| Crystal | Symmetry | Functional | Remark | E_form [eV per atom] |
|---|---|---|---|---|
| SrSiSb2 | P3m1 | DFT (PBEsol) | - | 0.05 |
| In8Te2Se3S3 | P3m1 | optB88-vdW | doubtful: it includes the strain energy of another functional's geometry | -0.50 |
| Ti2PtNiSi2 | P21/m | SevenNet-l3i5 (machine-learned potential) | - | -0.96 |
| HfTi2ZrO8 | Pmmm | DFT (PBE) | doubtful: it includes the strain energy of another functional's geometry | -3.21 |
| K2RuCl3Br3 | R3m | DFT (PBE) | - | -1.13 |
| Ca2GaVO6 | P21/c | DFT (PBE) | - | -2.51 |
| Sn2HfSiO8 | C2 | MACE-MPA-0+D3(BJ) (machine-learned potential) | - | -2.32 |
| InAl5P6 | P31m | r2SCAN meta-GGA | - | -0.68 |